Relaxed structures from a DFT study of Rh on Si's site at the Frank partial of vacancy type in Si (Fd-3m)

They can include metastable forms and reference structures, such as a clean host or a free molecule. Learned potentials proposed many of the starting structures, and made any amorphous part.

The defect in the dipole's cell (RhSi615, net moment 1 μB), relaxed in r2SCAN:
616
Lattice="21.269 -20.057 -2.2998 19.0102 20.057 1.6686 0 0 15.3992" pbc="T T T"
Si 34.031 -6.046 -0.581
Si 34.034 -3.65 -0.599
Si 29.586 -3.139 -0.611
Si 36.27 -2.79 -0.609
Si 29.71 -10.589 -0.453
Si 31.851 -7.04 -0.547
Si 27.483 -6.807 -0.457
Si 27.522 -4.436 -0.464
Si 22.991 -13.383 -0.362
Si 23.022 -11.031 -0.37
Si 25.252 -10.158 -0.402
Si 25.286 -7.799 -0.408
Si 20.728 -7.302 -0.366
Si 20.725 -4.995 -0.365
Si 16.347 -4.169 -0.351
Si 22.924 -4.216 -0.382
Si 18.608 -1.135 -0.381
Si 18.427 -17.279 -0.328
Si 20.704 -16.524 -0.341
Si 20.734 -14.173 -0.338
Si 16.159 -13.335 -0.292
Si 16.183 -10.972 -0.29
Si 18.468 -10.348 -0.329
Si 18.489 -8.029 -0.341
Si 14.016 -6.884 -0.294
Si 14.039 -4.547 -0.334
Si 22.744 -1.938 -0.311
Si 24.847 -1.1 -0.282
Si 11.75 -9.727 -0.188
Si 11.727 -7.334 -0.16
Si 7.36 -6.053 -0.081
Si 24.779 1.166 -0.105
Si 7.395 -3.634 -0.042
Si 9.665 -2.885 -0.047
Si 2.821 -0.379 0.046
Si 27.057 1.41 -0.005
Si 7.319 0.442 0.13
Si 9.556 -0.346 0.242
Si 30.619 0.375 1.119
Si 32.88 -0.433 1.243
Si 30.703 -3.859 1.348
Si 32.891 -2.868 1.327
Si 13.189 -1.363 1.268
Si 39.699 -0.38 1.31
Si 37.448 0.393 1.292
Si 30.706 -6.301 1.382
Si 15.467 -1.138 1.422
Si 30.539 2.874 1.408
Si 32.828 3.639 1.399
Si 32.889 6.055 1.424
Si 26.366 -13.253 1.534
Si 26.393 -10.876 1.519
Si 28.573 -9.874 1.48
Si 28.608 -7.482 1.471
Si 24.113 -7.151 1.527
Si 24.112 -4.828 1.53
Si 26.316 -3.95 1.482
Si 15.459 1.128 1.517
Si 28.535 7.335 1.508
Si 28.514 9.728 1.529
Si 21.857 -17.286 1.58
Si 24.117 -16.487 1.57
Si 17.306 -14.129 1.62
Si 24.137 -14.124 1.56
Si 19.585 -13.426 1.591
Si 19.615 -11.087 1.589
Si 21.868 -10.32 1.56
Si 15.08 -10.123 1.642
Si 21.889 -7.988 1.554
Si 15.092 -7.77 1.625
Si 17.385 -7.252 1.587
Si 17.419 -4.952 1.575
Si 19.639 -4.225 1.565
Si 12.97 -3.651 1.589
Si 19.613 -1.92 1.552
Si 26.009 -1.696 1.634
Si 21.748 -1.131 1.609
Si 17.57 1.947 1.596
Si 26.193 4.6 1.635
Si 26.242 6.922 1.618
Si 21.8 10.358 1.65
Si 24.079 10.985 1.62
Si 24.094 13.346 1.628
Si 12.798 -10.692 1.718
Si 21.861 1.165 1.726
Si 23.926 4.089 1.684
Si 17.366 4.225 1.677
Si 12.779 4.417 1.735
Si 19.564 5.002 1.673
Si 19.55 7.308 1.676
Si 14.994 7.802 1.712
Si 21.786 8.04 1.654
Si 15.024 10.162 1.715
Si 17.251 11.04 1.687
Si 17.281 13.392 1.686
Si 19.536 14.186 1.666
Si 19.564 16.537 1.674
Si 21.838 17.294 1.664
Si 8.414 -6.997 1.827
Si 10.659 -6.37 1.788
Si 10.666 -3.95 1.835
Si 12.803 6.796 1.751
Si 10.56 10.607 1.771
Si 3.978 -3.549 1.913
Si 6.25 -2.801 1.901
Si 3.994 2.803 1.945
Si 10.694 3.148 1.93
Si 6.23 3.664 1.934
Si 6.238 6.059 1.906
Si 8.417 7.061 1.874
Si 6.2 -0.386 2.03
Si 27.352 0.208 2.026
Si 3.961 0.409 1.983
Si 24.071 1.803 1.999
Si 10.576 0.682 2.224
Si 29.562 -0.56 3.043
Si 12.622 -0.112 3.137
Si 34.046 -3.659 3.243
Si 36.278 -2.792 3.234
Si 36.305 -0.397 3.2
Si 34.063 0.398 3.161
Si 31.857 -7.049 3.294
Si 34.037 -6.053 3.264
Si 29.531 -3.102 3.267
Si 34.009 2.812 3.29
Si 36.283 3.564 3.271
Si 29.711 -10.591 3.399
Si 25.251 -10.159 3.45
Si 25.283 -7.8 3.446
Si 27.471 -6.798 3.412
Si 27.492 -4.422 3.42
Si 16.462 -1.901 3.368
Si 14.25 1.584 3.438
Si 29.39 3.778 3.399
Si 29.529 6.299 3.411
Si 31.794 6.954 3.362
Si 18.429 -17.279 3.519
Si 20.705 -16.524 3.507
Si 20.734 -14.173 3.51
Si 22.992 -13.383 3.488
Si 23.022 -11.031 3.48
Si 18.481 -10.329 3.518
Si 18.509 -8.006 3.507
Si 20.752 -7.264 3.482
Si 20.769 -4.946 3.481
Si 14.039 -4.548 3.515
Si 16.345 -4.17 3.497
Si 22.976 -4.134 3.464
Si 22.835 -1.831 3.525
Si 18.603 -1.134 3.466
Si 24.914 -0.869 3.481
Si 18.584 1.165 3.52
Si 25.168 10.126 3.538
Si 27.443 10.671 3.467
Si 16.173 -13.322 3.551
Si 16.196 -10.957 3.557
Si 14.016 -6.883 3.554
Si 20.733 1.928 3.584
Si 26.947 3.556 3.617
Si 13.98 3.866 3.635
Si 20.666 4.236 3.589
Si 16.168 4.816 3.611
Si 22.881 4.963 3.587
Si 16.162 7.144 3.629
Si 22.883 7.26 3.573
Si 25.165 7.786 3.553
Si 18.387 7.993 3.605
Si 18.403 10.325 3.607
Si 13.882 10.883 3.645
Si 20.657 11.097 3.582
Si 13.907 13.26 3.636
Si 20.683 13.437 3.585
Si 16.135 14.134 3.614
Si 22.959 14.144 3.561
Si 16.154 16.498 3.609
Si 18.412 17.299 3.601
Si 11.752 -9.722 3.659
Si 11.728 -7.331 3.687
Rh 25.712 1.302 3.652
Si 11.667 7.493 3.688
Si 11.701 9.884 3.685
Si 7.36 -6.052 3.769
Si 7.395 -3.634 3.809
Si 9.665 -2.885 3.802
Si 9.549 3.896 3.849
Si 9.558 6.327 3.798
Si 2.82 -0.379 3.896
Si 0.57 0.393 3.874
Si 7.367 2.879 3.862
Si 7.318 0.442 3.98
Si 28.068 1.362 3.991
Si 9.555 -0.346 4.091
Si 30.789 0.34 5.014
Si 13.188 -1.364 5.119
Si 33.007 -0.452 5.083
Si 37.45 0.393 5.137
Si 30.716 -6.313 5.217
Si 30.723 -3.879 5.168
Si 32.917 -2.882 5.168
Si 39.699 -0.38 5.158
Si 32.868 3.65 5.23
Si 28.574 -9.875 5.331
Si 28.611 -7.484 5.322
Si 26.28 -3.801 5.335
Si 15.467 -1.138 5.271
Si 24.101 1.894 5.282
Si 30.596 2.868 5.257
Si 32.906 6.067 5.265
Si 28.537 7.348 5.346
Si 21.857 -17.286 5.43
Si 24.116 -16.487 5.42
Si 24.138 -14.124 5.409
Si 19.588 -13.421 5.439
Si 26.366 -13.253 5.384
Si 19.619 -11.08 5.437
Si 26.394 -10.876 5.37
Si 21.873 -10.308 5.407
Si 21.897 -7.973 5.403
Si 17.401 -7.235 5.435
Si 24.121 -7.123 5.373
Si 17.433 -4.936 5.419
Si 24.119 -4.791 5.385
Si 19.653 -4.212 5.407
Si 12.971 -3.652 5.439
Si 19.636 -1.907 5.391
Si 26.068 -1.474 5.448
Si 21.776 -1.116 5.441
Si 15.462 1.127 5.368
Si 21.899 1.183 5.448
Si 17.574 1.947 5.439
Si 28.516 9.737 5.375
Si 17.31 -14.125 5.467
Si 15.108 -10.092 5.49
Si 15.111 -7.746 5.473
Si 17.367 4.224 5.523
Si 23.915 4.166 5.525
Si 19.565 5.003 5.512
Si 26.248 6.939 5.483
Si 19.549 7.309 5.525
Si 21.786 8.038 5.503
Si 21.8 10.357 5.501
Si 17.251 11.04 5.537
Si 24.078 10.986 5.471
Si 24.094 13.346 5.478
Si 17.28 13.393 5.535
Si 19.536 14.186 5.515
Si 19.564 16.537 5.522
Si 21.837 17.294 5.514
Si 12.834 -10.646 5.566
Si 10.659 -6.369 5.637
Si 12.778 4.418 5.585
Si 26.189 4.625 5.556
Si 12.803 6.797 5.601
Si 14.994 7.803 5.562
Si 15.023 10.164 5.565
Si 10.563 10.601 5.616
Si 8.415 -6.996 5.678
Si 10.667 -3.949 5.685
Si 8.417 7.06 5.724
Si 3.978 -3.549 5.763
Si 6.25 -2.8 5.751
Si 3.961 0.409 5.833
Si 3.993 2.803 5.795
Si 10.694 3.148 5.78
Si 6.23 3.664 5.784
Si 6.238 6.059 5.757
Si 6.2 -0.386 5.88
Si 27.787 0.073 5.973
Si 10.575 0.682 6.074
Si 29.788 -0.731 6.887
Si 12.622 -0.112 6.987
Si 34.101 0.4 7.03
Si 31.858 -7.049 7.143
Si 34.039 -6.054 7.117
Si 34.05 -3.661 7.097
Si 29.612 -3.169 7.114
Si 36.283 -2.791 7.086
Si 36.331 -0.396 7.062
Si 34.019 2.814 7.137
Si 36.291 3.567 7.119
Si 29.712 -10.592 7.248
Si 27.466 -6.761 7.242
Si 27.489 -4.371 7.246
Si 16.476 -1.894 7.212
Si 29.617 3.975 7.21
Si 29.619 6.396 7.245
Si 31.863 7.021 7.208
Si 22.992 -13.379 7.336
Si 23.024 -11.025 7.328
Si 25.252 -10.149 7.296
Si 25.286 -7.786 7.291
Si 20.738 -7.289 7.333
Si 20.735 -4.981 7.333
Si 16.354 -4.163 7.343
Si 22.933 -4.199 7.321
Si 18.621 -1.13 7.307
Si 18.646 1.17 7.336
Si 14.249 1.584 7.286
Si 27.442 10.672 7.317
Si 18.433 -17.276 7.371
Si 20.707 -16.521 7.358
Si 20.735 -14.17 7.36
Si 16.18 -13.321 7.403
Si 16.197 -10.958 7.407
Si 18.479 -10.337 7.369
Si 18.499 -8.018 7.357
Si 14.023 -6.876 7.404
Si 14.045 -4.541 7.364
Si 22.782 -1.917 7.362
Si 24.886 -1.061 7.402
Si 24.858 1.209 7.43
Si 20.81 1.939 7.372
Si 27.312 3.696 7.433
Si 20.646 4.239 7.44
Si 22.851 4.956 7.441
Si 22.889 7.256 7.422
Si 25.168 7.794 7.409
Si 25.166 10.133 7.394
Si 20.656 11.098 7.432
Si 20.683 13.437 7.436
Si 22.959 14.145 7.412
Si 11.76 -9.713 7.509
Si 11.733 -7.324 7.537
Si 13.982 3.866 7.484
Si 16.17 4.816 7.458
Si 16.162 7.143 7.478
Si 11.667 7.492 7.539
Si 18.387 7.993 7.454
Si 11.702 9.883 7.535
Si 18.403 10.326 7.457
Si 13.883 10.882 7.496
Si 13.908 13.26 7.487
Si 16.135 14.134 7.464
Si 16.156 16.498 7.459
Si 18.413 17.299 7.451
Si 7.359 -6.051 7.619
Si 9.559 6.327 7.648
Si 7.395 -3.633 7.659
Si 9.666 -2.884 7.652
Si 2.819 -0.378 7.745
Si 0.57 0.394 7.724
Si 27.127 1.405 7.747
Si 7.366 2.878 7.713
Si 9.549 3.895 7.699
Si 7.319 0.441 7.832
Si 9.558 -0.345 7.944
Si 30.77 0.357 8.828
Si 32.993 -0.434 8.93
Si 30.746 -3.906 9.041
Si 32.92 -2.872 9.021
Si 13.195 -1.361 8.967
Si 39.707 -0.379 9.014
Si 37.463 0.396 8.999
Si 30.723 -6.328 9.077
Si 15.475 -1.138 9.116
Si 30.615 2.904 9.093
Si 32.883 3.654 9.082
Si 32.916 6.074 9.117
Si 26.365 -13.251 9.232
Si 26.392 -10.873 9.216
Si 28.569 -9.865 9.172
Si 28.603 -7.47 9.159
Si 24.121 -7.129 9.226
Si 24.121 -4.8 9.235
Si 26.303 -3.835 9.204
Si 19.63 -1.916 9.241
Si 15.485 1.128 9.2
Si 28.552 7.355 9.196
Si 28.522 9.743 9.224
Si 21.853 -17.285 9.283
Si 24.114 -16.486 9.271
Si 17.313 -14.124 9.321
Si 24.136 -14.122 9.259
Si 19.59 -13.421 9.291
Si 19.619 -11.082 9.289
Si 21.874 -10.311 9.259
Si 15.107 -10.094 9.34
Si 21.895 -7.978 9.254
Si 15.108 -7.749 9.324
Si 17.398 -7.239 9.285
Si 17.423 -4.941 9.271
Si 19.641 -4.221 9.261
Si 12.973 -3.649 9.288
Si 21.775 -1.141 9.291
Si 21.742 1.159 9.348
Si 17.604 1.945 9.261
Si 26.263 6.913 9.319
Si 24.077 10.991 9.324
Si 24.093 13.35 9.33
Si 12.833 -10.646 9.417
Si 26.073 -1.54 9.352
Si 23.883 1.925 9.397
Si 17.362 4.219 9.373
Si 23.941 4.196 9.361
Si 12.781 4.416 9.435
Si 26.245 4.579 9.359
Si 19.555 5.001 9.367
Si 19.551 7.308 9.373
Si 14.996 7.801 9.413
Si 21.788 8.036 9.352
Si 15.025 10.161 9.416
Si 21.799 10.356 9.352
Si 17.252 11.039 9.388
Si 17.281 13.392 9.386
Si 19.537 14.184 9.367
Si 19.564 16.536 9.374
Si 21.837 17.294 9.364
Si 8.416 -6.996 9.527
Si 10.661 -6.368 9.488
Si 10.669 -3.948 9.534
Si 12.805 6.795 9.451
Si 10.563 10.601 9.465
Si 3.976 -3.547 9.615
Si 6.249 -2.801 9.601
Si 3.991 2.803 9.646
Si 10.697 3.147 9.63
Si 6.228 3.663 9.634
Si 6.238 6.058 9.607
Si 8.417 7.059 9.574
Si 6.197 -0.386 9.731
Si 27.693 0.147 9.721
Si 3.957 0.409 9.684
Si 10.587 0.682 9.926
Si 29.714 -0.671 10.669
Si 12.642 -0.103 10.835
Si 34.052 -3.656 10.948
Si 29.589 -3.14 10.944
Si 36.284 -2.791 10.937
Si 36.323 -0.396 10.913
Si 34.091 0.403 10.878
Si 31.864 -7.059 10.998
Si 34.04 -6.052 10.966
Si 34.024 2.818 10.992
Si 36.293 3.568 10.973
Si 29.711 -10.591 11.09
Si 25.251 -10.155 11.147
Si 25.285 -7.795 11.143
Si 27.473 -6.784 11.1
Si 27.502 -4.402 11.106
Si 16.469 -1.9 11.063
Si 14.284 1.586 11.133
Si 29.614 3.974 11.057
Si 29.619 6.395 11.098
Si 31.863 7.021 11.058
Si 18.422 -17.278 11.228
Si 20.7 -16.524 11.212
Si 20.732 -14.173 11.213
Si 22.99 -13.382 11.188
Si 23.022 -11.03 11.18
Si 18.475 -10.342 11.219
Si 18.494 -8.023 11.208
Si 20.733 -7.297 11.183
Si 20.729 -4.99 11.184
Si 14.04 -4.545 11.215
Si 16.346 -4.169 11.196
Si 22.928 -4.21 11.17
Si 22.757 -1.93 11.23
Si 18.613 -1.135 11.159
Si 18.573 1.165 11.212
Si 25.173 7.78 11.248
Si 25.17 10.123 11.236
Si 27.445 10.672 11.166
Si 16.175 -13.325 11.254
Si 16.193 -10.962 11.258
Si 14.019 -6.881 11.254
Si 24.86 -1.098 11.275
Si 20.716 1.936 11.27
Si 27.309 3.685 11.287
Si 13.983 3.863 11.335
Si 20.653 4.24 11.286
Si 16.169 4.81 11.311
Si 22.867 4.961 11.289
Si 16.165 7.139 11.329
Si 22.887 7.259 11.277
Si 18.39 7.989 11.306
Si 18.403 10.323 11.308
Si 13.883 10.882 11.346
Si 20.658 11.091 11.286
Si 13.91 13.258 11.338
Si 20.683 13.433 11.288
Si 16.136 14.134 11.315
Si 22.957 14.147 11.263
Si 16.157 16.498 11.31
Si 18.414 17.3 11.301
Si 11.757 -9.718 11.36
Si 11.73 -7.328 11.388
Si 24.842 1.166 11.381
Si 11.667 7.492 11.387
Si 11.703 9.883 11.384
Si 7.36 -6.054 11.469
Si 7.395 -3.635 11.508
Si 9.667 -2.886 11.502
Si 9.55 3.894 11.548
Si 9.56 6.324 11.496
Si 2.817 -0.378 11.6
Si 0.567 0.394 11.582
Si 27.114 1.393 11.588
Si 7.367 2.878 11.561
Si 7.32 0.441 11.678
Si 9.559 -0.346 11.79
Si 30.719 0.363 12.657
Si 13.196 -1.361 12.816
Si 32.953 -0.429 12.766
Si 30.72 -6.319 12.919
Si 30.733 -3.888 12.874
Si 32.91 -2.867 12.866
Si 39.692 -0.379 12.87
Si 37.439 0.394 12.858
Si 30.603 2.905 12.944
Si 32.873 3.651 12.933
Si 28.575 -9.88 13.021
Si 28.615 -7.493 13.006
Si 15.475 -1.139 12.971
Si 32.911 6.071 12.969
Si 28.547 7.351 13.048
Si 21.857 -17.286 13.131
Si 24.116 -16.487 13.12
Si 24.137 -14.124 13.109
Si 19.582 -13.427 13.143
Si 26.366 -13.253 13.082
Si 19.613 -11.088 13.14
Si 26.393 -10.877 13.066
Si 21.869 -10.317 13.11
Si 21.891 -7.985 13.104
Si 17.392 -7.245 13.136
Si 24.118 -7.138 13.075
Si 17.418 -4.947 13.122
Si 24.117 -4.811 13.084
Si 19.636 -4.228 13.112
Si 26.303 -3.856 13.055
Si 12.972 -3.65 13.138
Si 19.611 -1.922 13.098
Si 15.482 1.127 13.077
Si 28.518 9.739 13.075
Si 17.301 -14.131 13.174
Si 15.1 -10.101 13.191
Si 15.103 -7.755 13.174
Si 26.06 -1.567 13.207
Si 21.752 -1.15 13.155
Si 21.706 1.151 13.217
Si 17.6 1.943 13.16
Si 17.365 4.218 13.225
Si 23.932 4.185 13.218
Si 26.231 4.583 13.203
Si 19.56 4.997 13.217
Si 26.256 6.914 13.168
Si 19.552 7.305 13.227
Si 21.792 8.023 13.215
Si 21.802 10.346 13.206
Si 17.251 11.039 13.238
Si 24.078 10.984 13.168
Si 24.094 13.346 13.177
Si 17.279 13.393 13.237
Si 19.535 14.186 13.216
Si 19.562 16.537 13.225
Si 21.835 17.295 13.216
Si 12.827 -10.655 13.268
Si 10.659 -6.371 13.339
Si 23.842 1.914 13.302
Si 12.779 4.416 13.285
Si 12.803 6.796 13.3
Si 14.995 7.801 13.261
Si 15.023 10.162 13.266
Si 10.566 10.595 13.317
Si 8.415 -7 13.378
Si 10.668 -3.95 13.385
Si 8.416 7.06 13.419
Si 3.978 -3.549 13.463
Si 6.25 -2.801 13.45
Si 3.962 0.41 13.532
Si 3.993 2.804 13.494
Si 10.695 3.147 13.48
Si 6.229 3.664 13.482
Si 6.238 6.059 13.454
Si 6.202 -0.386 13.579
Si 27.665 0.132 13.563
Si 10.578 0.68 13.773
Si 29.68 -0.673 14.512
Si 12.625 -0.112 14.684
Si 34.027 0.396 14.74
Si 36.282 -0.395 14.771
Si 36.272 3.561 14.83
Si 16.465 -1.899 14.918
Si 33.991 2.812 14.854
Si 29.592 3.969 14.91
Si 31.852 7.012 14.91
Si 14.251 1.584 14.985
Si 29.607 6.388 14.953
Si 27.442 10.666 15.019
Si 18.623 1.165 15.098
Si 27.285 3.696 15.132
Si 20.648 4.232 15.14
Si 22.891 7.231 15.141
Si 25.166 7.782 15.095
Si 25.166 10.124 15.084
Si 20.656 11.098 15.131
Si 20.683 13.437 15.134
Si 22.959 14.144 15.11
Si 20.783 1.93 15.184
Si 13.982 3.866 15.184
Si 16.171 4.815 15.161
Si 22.864 4.924 15.162
Si 16.163 7.142 15.178
Si 11.667 7.493 15.24
Si 18.388 7.991 15.155
Si 11.7 9.884 15.239
Si 18.404 10.324 15.157
Si 13.881 10.884 15.197
Si 13.906 13.262 15.191
Si 16.133 14.135 15.166
Si 16.152 16.5 15.164
Si 18.41 17.3 15.154
Si 9.557 6.329 15.346
Si 0.572 0.394 15.426
Si 7.366 2.879 15.411
Si 9.549 3.896 15.397
